formula; system; method; remark; result
α-cristobalite SiO₂(101) surface with 4.9 single silanol groups/nm²; "reaction O-BH2* + H2O → O-BH(OH)* + H2 (co-reactant's ligand exchange; following O-H* + BH3 → O-BH2* + H2; the grafted B is bonded to one O of the surface), in-plane supercell area of 1.63 nm²"; HSE06-D3(BJ)//r²SCAN+rVV10 with a CCSD(T) cluster correction; not checked against measurements; "energy change on reactant adsorption (adsorbed minus separated) -0.83 eV; overall reaction energy ΔE (isolated reactants → isolated products) -1.31 eV; energy change on going from infinitely separated reactants to surface-bound products, before any desorb -1.36 eV; energy change on desorption of the product molecule (adsorbed → gas) 0.05 eV"
H/Si(100)-(2×1) with one H at each end of every dimer; reaction Si-H* + Ta(NMe2)5 → Si-NMe2* + TaH(NMe2)4 (ligand's swap with surface hydrogen), in-plane supercell area of 1.18 nm²; HSE06-D3(BJ)//r²SCAN+rVV10; not checked against measurements; "energy change on reactant adsorption (adsorbed minus separated) -0.95 eV; overall reaction energy ΔE (isolated reactants → isolated products) -0.04 eV; energy change on going from infinitely separated reactants to surface-bound products, before any desorb -0.01 eV; energy change on desorption of the product molecule (adsorbed → gas) -0.03 eV"
β-Si3N4(0001) with 6.0 NH2 and 6.0 NH per nm²; "reaction N-AlMe(OiPr)* + N2H4 → N-Al(OiPr)(NHNH2)* + CH4 (co-reactant's ligand exchange; following N-H* + AlMe2(OiPr) → N-AlMe(OiPr)* + CH4; the grafted Al is bonded to one N and two NH2 of the surface), 1.50 nm² cell"; HSE06-D3(BJ)//r²SCAN+rVV10; not checked against measurements; "energy change on reactant adsorption (adsorbed minus separated) -0.51 eV; overall reaction energy ΔE (isolated reactants → isolated products) -1.01 eV; energy change on going from infinitely separated reactants to surface-bound products, before any desorb -1.18 eV; energy change on desorption of the product molecule (adsorbed → gas) 0.17 eV"
hydroxylated α-Al₂O₃(0001) with 15.3 bridging OH/nm²; "reaction O-H* + Ni(iPr-amd)2 → O-Ni(iPr-amd)* + HiPr-amd (first ligand exchange; iPr-amd = N,N'-diisopropylacetamidinato), A = 1.37 nm² per surface cell"; r²SCAN+rVV10; not checked against measurements; "energy of adsorption before reaction, with negative values for bound states -1.48 eV; reaction energy ΔE, separated reactants → separated products -0.15 eV; reaction energy for the lowest-energy site found, between separated reactants and separated products -0.68 eV; reaction energy excluding product desorption (separated reactants to adsorbed products) -1.39 eV; energy needed to release the adsorbed product into the gas phase 1.24 eV"